{"compound": "tetragonal intermetallic MoBe₁₂", "space_group": "I4/mmm, No. 139", "method": "r²SCAN", "dip position in the reflection spectrum [nm]": 520, "reflectance at the dip minimum [%]": 36}
{"compound": "hexagonal zirconium nickel tin hydride (Zr₆NiSn₂H₁₀)", "space_group": "P6̄2c, No. 190", "method": "r²SCAN", "unscreened free-carrier plasma energy ħω_p [eV]": 1.57, "smallest principal value of unscreened ħω_p [eV]": 1.51, "first (lowest) plasmon energy [eV]": 18.09, "solar absorptivity of the opaque material [%]": 45, "luminous transmittance T_lum for a 10 nm thin film [%]": 26, "hyperbolic spectral bandwidth Δ(ħω) [eV]": 0.00}
{"compound": "rhombohedral intermetallic Zr₂V₃Co", "space_group": "R3̄m, No. 166", "method": "r²SCAN", "hyperbolic spectral bandwidth Δ(ħω) [eV]": 0.00, "interband ε2 averaged over 800–2500 nm": 61}
{"compound": "monoclinic cesium cerium scandium sulfide (Cs₂Ce₂ScS₆)", "space_group": "C2/m, No. 12", "method": "r²SCAN+rVV10", "net spin moment [Bohr magnetons per atom]": 0.09}